Simulation summary

formula  symmetry  theory  result
ZnTa$_3$N  Cmcm, orthorhombic  r²SCAN  density of states at the Fermi energy including spin-orbit interaction 0.32 per eV per atom; E$_{coh}$ (SOC) 6.39 eV per atom
SnLa$_4$AsTe$_2$  P2/m, monoclinic  r2SCAN+rVV10  density of states at the Fermi energy including spin-orbit interaction 0.31 per eV per atom
Mg2Pt9Ga  P4/mmm  r²SCAN  density of states at the Fermi energy including spin-orbit interaction 0.84 per eV per atom
Pa$_3$N$_4$Se  P4/mmm, tetragonal  r²SCAN  density of states at the Fermi energy including spin-orbit interaction 0.19 per eV per atom
Zr2IrPt5  Pbam  r²SCAN  density of states at the Fermi energy including spin-orbit interaction 0.43 per eV per atom; E$_{coh}$ (SOC) 6.44 eV per atom
Pt$_4$RuNb$_5$  P4/mmm, tetragonal  r²SCAN  density of states at the Fermi energy including spin-orbit interaction 0.76 per eV per atom; E$_{coh}$ (SOC) 6.43 eV per atom
AgVTe4  C2/m  r2SCAN+rVV10  density of states at the Fermi energy including spin-orbit interaction 0.24 per eV per atom
NbMoTe4  Pm  r2SCAN+rVV10  density of states at the Fermi energy including spin-orbit interaction 0.22 per eV per atom
TiW3  Fm-3m  r²SCAN  density of states at the Fermi energy including spin-orbit interaction 0.80 per eV per atom; E$_{coh}$ (SOC) 6.89 eV per atom
Pt$_8$NiCo$_2$  C2/m, monoclinic  r²SCAN  density of states at the Fermi energy including spin-orbit interaction 0.92 per eV per atom; E$_{coh}$ (SOC) 5.09 eV per atom
AlIrZr$_4$  I422, tetragonal  r²SCAN  density of states at the Fermi energy including spin-orbit interaction 0.82 per eV per atom; E$_{coh}$ (SOC) 5.91 eV per atom
HfIr3Al2  P4/mmm  r²SCAN  density of states at the Fermi energy including spin-orbit interaction 0.23 per eV per atom; E$_{coh}$ (SOC) 6.43 eV per atom
MgRhIr2  Imma  r²SCAN  density of states at the Fermi energy including spin-orbit interaction 0.81 per eV per atom; E$_{coh}$ (SOC) 5.18 eV per atom
Pt$_2$Mg$_3$  C2/m, monoclinic  r²SCAN  density of states at the Fermi energy including spin-orbit interaction 0.31 per eV per atom; E$_{coh}$ (SOC) 3.82 eV per atom
Al$_4$Pt$_3$RhCa$_2$  P$\bar{4}$m2, tetragonal  r²SCAN  density of states at the Fermi energy including spin-orbit interaction 0.35 per eV per atom; E$_{coh}$ (SOC) 4.99 eV per atom
Sn$_3$NiHf$_5$  P6$_3$/mcm, hexagonal  r²SCAN  density of states at the Fermi energy including spin-orbit interaction 0.79 per eV per atom